crystal & space group & case & method & remark & result \\
\hline
SrPb2F6 & Immm & (001) surface, 6.2 Å film & sX-LDA & - & calculated band gap 5.25 eV \\
platinum nickel oxide Pt3NiO8 & - & 2D sheet & HSE06 & - & electron affinity (EA) 6.23 eV \\
Nb6WRh & I4/mmm & (100) surface, 9.1 Å film & PBEsol & - & surface energy per unit area 2.57 J/m^2 \\
trigonal ordered In0.125Ga0.625Al0.25N & P3m1, no. 156 & neutral V_N center (site 3 of 8), 48-atom cell & r2SCAN & - & mean outward displacement of first-shell atoms from the defect site -0.055 Å; largest host-atom relaxation distance 0.092 Å \\
Na9Ag3Sb4O16 & P2 & - & PBEsol & - & hole effective mass (harmonic mean over directions) 2.236 m₀ \\
W3GaAl3Ge2 & C2 & neutral C interstitial, 27-atom cell, from the pure elements & r²SCAN+D3(BJ)+SOC & doubtful: it includes the strain energy of another functional's geometry & formation energy E_f 2.17 eV \\
rhombohedral intermetallic TiMo5Al2 & R-3m, no. 166 & neutral V_Mo center (next to 4 Al, 9 Mo and 1 Ti), 32-atom cell, from the pure elements & HSE06 & doubtful: it includes the strain energy of another functional's geometry & formation energy E_f -0.44 eV \\
orthorhombic ordered RbAuSe0.5Te0.5 & Amm2, no. 38 & (0 1 0) slab, 14.0 Å film & SG4 & doubtful: it includes the strain energy of another functional's geometry & surface energy per unit area 0.12 J/m^2 \\
monoclinic silver thallium chromium chloride AgTl2CrCl6 & C2/m, no. 12 & (0 1 0) slab, 10.3 Å film & PBEsol & - & electron affinity (EA) 4.98 eV \\
Zr4Ga2Se3S5 & Cm & - & r2SCAN & doubtful: it includes the strain energy of another functional's geometry & ΔE_mix vs. P2/m Zr2GaSe4 and P2/m Zr2GaS4 1.565 meV atom⁻¹ \\
monoclinic cesium sodium zinc sulfide CsNaZnS2 & C2/c, no. 15 & - & LDA & without LO-TO splitting & top zone-centre optical mode 344 1/cm \\
RuIr4Co3 & P4/mmm & (110) surface, 9.3 Å film & PBEsol & doubtful & total magnetic moment per atom 0.29 Bohr magnetons per atom \\
Zn2Al7 & P-31m & (10-10) surface, 8.5 Å film & PBEsol & - & WF 3.93 eV \\
trigonal Ba2BO3Br & P-3m1, no. 164 & Ge_B center, 1 in 6 & evGW@r²SCAN & doubtful & calculated widest band gap in the vicinity of the Fermi level 3.232 eV \\
monoclinic yttrium scandium selenide Y4ScSe7 & Cm, no. 8 & S_Se center (site 5 of 7), 1 in 21 & MS-PBEl & - & density of electronic states g(E) within roughly 0.4 eV on either side of the Fermi level 0.202 states/eV per atom \\
tetragonal intermetallic MoCuAl2 & P4/mmm, no. 123 & - & HSE06 & - & density of electronic states g(E) within roughly 0.4 eV on either side of the Fermi level 0.242 states/eV per atom; DOS spin polarization near EF 32.07 %; highest spin moment of any atom 0.659 μB \\